Calculated properties

| formula | case | method | remark | result |
|---|---|---|---|---|
| the reaction AlH3(N(CH3)3)* → AlH3* + N(CH3)3* on Al/Sc-terminated Al3Sc(111) precovered with 3.0 (Cp) per nm² | 2.03 nm² cell | RPBE//rev-vdW-DF2 | the surface itself rearranges; may include a further rebuilding of the surface; no saddle was found on the path | E_a along the proposed path (from the adsorbed reactant) 0.41 eV |
| copper–ligand dissociation step Cu(CH3C(O)CHC(CH2)O)* → Cu* + CH3C(O)CHC(CH2)O* on the Al/Cu-terminated θ-CuAl2(101) slab | - | optB88-vdW//rev-vdW-DF2 | the same calculation in rev-vdW-DF2 missed its lab check; no saddle, as the path falls straight to the products | E_a along the proposed path (from the adsorbed reactant) 0.20 eV |
| reaction Rh(CH2CHCHCH2)(Cp)* → Rh(Cp)* + CH2CHCHCH2* on Rh(111) precovered with 12.7 H per nm² | in-plane cell area 1.57 nm² | optB88-vdW//rev-vdW-DF2 | the same calculation in rev-vdW-DF2 missed its lab check on clean surfaces' barriers; an adsorbate's ring lies on the surface, and has nearly left its metal; an adsorbed state may be short-lived; no saddle was found on the path | E_a along the proposed path (from the adsorbed reactant) 1.48 eV |
| reaction SiH2I2* → SiH2I* + I* on Si-terminated C54-TiSi2(111) precovered with 3.9 (Cp) per nm² | in-plane cell area 1.82 nm² | rev-vdW-DF2 | this method missed its lab check on clean surfaces' barriers; an adsorbed state may be short-lived; it may split as it lands; the layer has a lower arrangement that the search missed; the barrier may be far too high, as the top wasn't joined to the reactant; no saddle, as the path falls straight to the products | E_a along the proposed path (from the adsorbed reactant) 0.79 eV |
| reaction Ru(dmbd)(CO)3* → Ru(dmbd)(CO)2* + CO* on Ru(10-15) precovered with 5.9 CO per nm² | 1.69 nm² cell, dmbd: 2,3-dimethylbutadiene | optB88-vdW//rev-vdW-DF2 | the same calculation in rev-vdW-DF2 missed its lab check on clean surfaces' barriers; no saddle, and the path may rise further | E_a along the proposed path (from the adsorbed reactant) 0.25 eV |
| the reaction Ni(iPr-amd)2* → Ni(iPr-amd)* + iPr-amd* on Ni/Si-terminated NiSi(111) | iPr-amd: N,N'-diisopropylacetamidinate | optB88-vdW//rev-vdW-DF2 | the same calculation in rev-vdW-DF2 missed its lab check; the surface itself rearranges; no saddle was found on the path | E_a along the proposed path (from the adsorbed reactant) 0.75 eV; apparent activation energy along the proposed path, relative to the reactant in the gas phase -3.05 eV |
| reaction CoH(PF3)4* → Co(PF3)4* + H* on Co/Si-terminated CoSi(100) precovered with 10.2 H per nm² | in-plane cell area 1.56 nm² | rev-vdW-DF2 | this method missed its lab check on clean surfaces' barriers; the barrier may be too high, as the path starts above the reactants' lowest state; no saddle, and the path may rise further | E_a along the proposed path (from the adsorbed reactant) 0.56 eV; apparent activation energy along the proposed path, relative to the reactant in the gas phase -0.03 eV |
| the reaction TiI4* → TiI3* + I* on Si/Ti-terminated Ti5Si3(0001) | - | rev-vdW-DF2 | this method missed its lab check; the program warned about an electronic state; it probably has a faster way to split; no saddle, as the path falls straight to the products; further bonds break past the saddle; the top lies below the separated reactants or products | E_a along the proposed path (from the adsorbed reactant) -0.06 eV; apparent activation energy along the proposed path, relative to the reactant in the gas phase -3.69 eV |
| scission of surface-bound SiH2SiH into surface-bound SiH2 and SiH on the Co/Si termination of CoSi2(110) | - | rev-vdW-DF2 | this method missed its lab check; the barrier may be far too high, as the path may not begin at the reactant's lowest pose; no saddle, as the path falls straight to the products | E_a along the proposed path (from the adsorbed reactant) 0.75 eV |
| reaction Hf(HN(CH3)2)(N(CH3)2)(NH2)(Cp)* → Hf(N(CH3)2)(NH2)(Cp)* + HN(CH3)2* on Hf/N-terminated HfN(100) | - | optB88-vdW//rev-vdW-DF2 | the same calculation in rev-vdW-DF2 missed its lab check; the barrier may be far too high, as the path may not begin at the reactant's lowest pose; no saddle, as the path falls straight to the products | E_a along the proposed path (from the adsorbed reactant) 0.50 eV |